MgZn3Se3Te [R3m]; r²SCAN; lattice parameter a 4.138 Å; c-axis lattice parameter 40.65 Å; mass density 4.835 g/cm3; mean nearest-neighbour distance 2.485 Å
InAlPAs [P3m1]; PBEsol on HSE06 bands + spin-orbit coupling; basal-plane hole mobility at room temperature 230.4 cm²/Vs; out-of-plane (c-axis) hole mobility at room temperature 105.0 cm²/Vs; hole mobility parallel to the applied stress at room temperature 230.4 cm²/Vs; μ_p (⊥ stress, avg., 300 K) 167.7 cm²/Vs
MnAlTe [F-43m], at the lattice parameters of MnRhTe; PBEsol; mean nearest-neighbour distance 2.624 Å; average distance from the Al site to its 8 nearest neighbors 2.624 Å
ZnPd2Al4 [Cmmm]; PET-OMat-S (machine-learned potential); atomic volume 15.9 A^3/atom